DFT results

[RPBE//rev-vdW-DF2] decomposition of SiH3CH3* to SiH2CH3* + H* on Ni/Si-terminated NiSi(111) preloaded with 1.9 (Cp)/nm², slab cell with a surface area of 1.54 nm² (remark: not checked against measurements; an adsorbed state may be short-lived): reaction energy (each species adsorbed separately) = -1.14 eV
[r²SCAN+rVV10] clean rutile GeO2(110) surface, etch step (*O)GeCl4 → the surface without it + GeCl4(g) (GeCl4 leaving; once the site has reacted with 4 HCl), A_cell = 1.07 nm² (remark: not checked against measurements; sensitive to the slab's thickness): reaction energy (to the separated products) = 0.35 eV
[RPBE//rev-vdW-DF2] surface decomposition of CH2NH2* to CH2NH* + H* on the Al termination of NiAl(100) (remark: not checked against measurements): reaction energy (each species adsorbed separately) = -0.34 eV
[r²SCAN+rVV10//rev-vdW-DF2] conversion of the ring species cyclo[C(CHCHO)CHCHCHCH]* to cyclo[C(CHCO)CHCHCHCH]* with release of H* onto Rh(100) (remark: not checked against measurements): reaction energy (each species adsorbed separately) = -0.11 eV